Calculated properties

RaHf3V8O24 (P-1); HSE06 hybrid DFT; E_f -2.83 eV atom⁻¹
Co2AlSi3 (Pn-3m); r2SCAN meta-GGA; E_f -0.37 eV atom⁻¹
orthorhombic Al1 S2 Sc1 Se1 (Cmc21); HSE06 hybrid DFT; E_f -1.60 eV atom⁻¹
Ba3AuI5 (Pnma); r²SCAN+rVV10; E_f -1.83 eV atom⁻¹
rhombohedral In2 N9 Ti8 (R-3m); r2SCAN meta-GGA; E_f -1.63 eV atom⁻¹
tetragonal Al3 Fe1 Mn2 (P4/mmm); r2SCAN meta-GGA; E_f -0.28 eV atom⁻¹
tetragonal Co4 Ga6 K1 (P4/mmm), spin-restricted; r2SCAN meta-GGA; E_f -0.05 eV atom⁻¹
tetragonal Ac1 Rh1 Si3 (I4mm); r2SCAN meta-GGA; E_f -0.79 eV atom⁻¹
tetragonal Nb2 S1 (P4/nmm); r²SCAN+rVV10; E_f -0.79 eV atom⁻¹
trigonal Ca4 Ge3 Th1 (P-31m); r2SCAN meta-GGA; E_f -0.70 eV atom⁻¹
tetragonal ordered Ga0.5Al0.5Sb (I-42d); r2SCAN meta-GGA; E_f -0.25 eV atom⁻¹
trigonal As1 C2 Ti3 (P-3m1); r2SCAN meta-GGA; E_f -0.96 eV atom⁻¹
cubic Au1 In2 Pd1 (Fm-3m); r2SCAN meta-GGA; E_f -0.32 eV atom⁻¹
monoclinic ordered Cs0.5Li0.5AlTeSe (C2/m); r²SCAN+rVV10; E_f -1.08 eV atom⁻¹
Mo5InB5 (Cmmm); r2SCAN meta-GGA; E_f -0.46 eV atom⁻¹
orthorhombic O1 V1 (Cmcm); r²SCAN+U; E_f -2.11 eV atom⁻¹; vs measured: O1 V1 (face-centred cubic, NaCl type, Fm-3m): formation enthalpy = -432 kJ/mol (298 K)
monoclinic Co1 Te4 Ti2 (P2/c); r2SCAN meta-GGA; E_f -0.62 eV atom⁻¹
TlBi12O20 (I23); r2SCAN meta-GGA; E_f -1.20 eV atom⁻¹
TiRe (Pm-3m); r2SCAN meta-GGA; E_f -0.43 eV atom⁻¹
Mo4Cr4Tc4Si23 (P1); r2SCAN meta-GGA; E_f -0.39 eV atom⁻¹
rhombohedral ordered Ga0.25Al0.75Te (R-3m); HSE06+D3; E_f -0.39 eV atom⁻¹
GeMoO4 (I41md); r2SCAN meta-GGA; E_f -1.89 eV atom⁻¹
tetragonal Sn3 Sr5 (I4/mcm); r2SCAN meta-GGA; E_f -0.76 eV atom⁻¹
Nb3Ag (C2/m); r2SCAN meta-GGA; E_f 0.02 eV atom⁻¹
In3GeO6 (Cmc21); r2SCAN meta-GGA; E_f -1.67 eV atom⁻¹
Cs4TlPb2BiF12 (P-1); PBE0; E_f -2.53 eV atom⁻¹
monoclinic Cu1 Ge8 Rh7 (Pm); r2SCAN meta-GGA; E_f -0.49 eV atom⁻¹
Ga7RhO12 (P-1); HSE06 hybrid DFT; E_f -1.83 eV atom⁻¹
rhombohedral K1 S2 Tb1 (R-3m); r2SCAN meta-GGA; E_f -2.19 eV atom⁻¹
monoclinic N3 Ti2 Zr2 (C2/m); r2SCAN meta-GGA; E_f -1.76 eV atom⁻¹
monoclinic Pd4 S1 (C2/m); r2SCAN meta-GGA; E_f -0.16 eV atom⁻¹; vs measured: Pd4 S1 (P-421c): formation enthalpy = -16.5 kcal/mol, or -0.143 eV/atom (298 K)
monoclinic C1 Ge24 Ni24 (Pm), spin-restricted; r2SCAN meta-GGA; E_f -0.19 eV atom⁻¹